First-principles data

Crystal; Symmetry; System; Functional; Remark; Result; measured
Mg2NiHg; Fm-3m; (110) surface; r2SCAN; on (110), nearest to Ni; "kinetic barrier to dissociative adsorption of H2 gas with the r2SCAN meta-GGA 0.09 eV; r2SCAN TS energy for H2 dissociation relative to the gas-phase molecule and clean surface 0.09 eV"; -
Ca3Pb13Pd4; Pm-3n; -; r2SCAN; -; "ρ 10.06 g/cm^3; E_hull (compound itself excluded from the hull) 22 meV per atom; cohesive energy per atom 3.32 eV per atom; density of states at the Fermi energy 0.43 per eV per atom"; -
Hg2In8S13Se3Sn; R3m; Ag interstitial; r2SCAN+rVV10; may include the filling of a band; binding energy E_b of one inserted Ag atom 0.10 eV; -
LaHf2Ir2; I4/mmm; -; r2SCAN; -; "modulus of elasticity in shear 32 GPa; elastic modulus 89 GPa"; -
Hf3O7Sn; Pca2_1; -; r2SCAN; -; "modulus of elasticity in shear 73 GPa; elastic modulus 171 GPa"; -
N32RuSi15Zn16; P1; -; r2SCANh; -; calculated E_gap 2.29 eV; -
CsDySSe; P6_3mc; -; r2SCAN+rVV10; -; "ρ 5.62 g/cm^3; E_hull (compound itself excluded from the hull) 4 meV per atom"; -
Mo3N2; P6_3/mmc; -; r2SCAN; -; calculated E_gap 0.00 eV; -
Ag2Ge13O24; P2/m; -; r2SCAN; -; "ρ 6.44 g/cm^3; E_hull (compound itself excluded from the hull) 32 meV per atom; cohesive energy per atom 4.83 eV per atom; density of states at the Fermi energy 0.04 per eV per atom"; -
Cs6ZnAs2Te; R-3m; -; HSE06; -; calculated E_gap 1.58 eV; -
GeMg2Se3; P-3m1; -; DD-r2SCANH with spin-orbit coupling; -; DD-r2SCANH minimum direct gap minus fundamental gap 0.33 eV; -
RbNbSeS; P63mc; (10-12) surface; r2SCAN+rVV10; may be polar; surface energy γ 0.94 J m-2; -
AgIn3P2Te2(001) slab; P-4m2; -; HSE06, as a correction to r2SCAN+rVV10; -; "ionization energy (HSE06) 4.99 eV; electron affinity χ calculated with HSE06 4.11 eV"; -
As7Ga8Sb; C2; -; r2SCAN; -; formation enthalpy -0.41 eV per atom; -
AlCuS4Zn2(110) slab; Pmn2_1; slab: large; the study of adsorption in HSE06+D4 (starting from r2SCAN's structures); -; adsorption energy E_ads of CO calculated using HSE06 with the D4 dispersion correction -0.56 eV; -
Br2CaO2Pb2; Pnma; -; r2SCAN+rVV10; -; compression modulus 32 GPa; -
N2TiZn; P2_1; -; an optimally tuned hybrid (PBE-based, with a spin-orbit correction); -; calculated optimally tuned hybrid-functional separation between the lowest direct gap and the fundamental gap 0.00 eV; -
Al7Fe35Ga2Si26; R-3; -; r2SCAN; -; "ρ 6.86 g/cm^3; E_hull (compound itself excluded from the hull) 27 meV per atom; density of states at the Fermi energy 0.27 per eV per atom"; -
Er2RhSi3(021) slab; C222_1; -; r2SCAN+rVV10; -; surface energy γ 1.63 J m-2; -
Cs2F5GdHNa(010) slab; Amm2; -; r2SCAN; -; surface energy γ 0.36 J m-2; -
N29Ti22; C2/m; -; r2SCAN; -; compression modulus 238 GPa; -
Ga5LaPb; P4/nmm; -; PBEsol; -; calculated E_gap 0.00 eV; -
wurtzite CdTe; -; -; r2SCAN+rVV10; -; "ρ 5.75 g/cm^3; E_hull (compound itself excluded from the hull) -285 meV per atom; cohesive energy per atom 2.43 eV per atom"; "density 5.9 g/cm³ (wurtzite, 300 K); CdTe (F-43m): cohesive energy 2.06 eV per atom (heats of formation)"
Mg5NiO6; Amm2; -; r2SCAN+U; -; total magnetic moment per atom 0.00 μ_B/atom; -
K2MgSiS4; I-42m; -; r2SCAN+rVV10; -; "ρ 2.35 g/cm^3; E_hull (compound itself excluded from the hull) 26 meV per atom; cohesive energy per atom 3.98 eV per atom"; -
CNb2Pt; P6_3/mmc; rich: C; r2SCAN; -; "surface energy of the most stable facet and termination in the C-rich limit 2.00 J m-2; Φ (lowest-energy face, lowest-energy termination, C-rich limit) 4.34 eV"; -
Ga2GeRu2; I4mm; -; r2SCAN; -; mean atomic volume 13.9 Å3/atom; -
Ca2NiSi3; Fddd; -; PBEsol; -; mean atomic volume 19.4 Å3/atom; -
CuMgO4V; Cmcm; -; r2SCAN+U; -; compression modulus 130 GPa; -
AlAuTe2; Ibam; -; r2SCAN+rVV10; -; formation enthalpy -0.34 eV per atom; -
Nb2S3; Pc; -; r2SCAN; -; formation enthalpy -1.28 eV per atom; -
O7Sr5Tl4; C2/m; -; HSE06; -; calculated E_gap 2.82 eV; -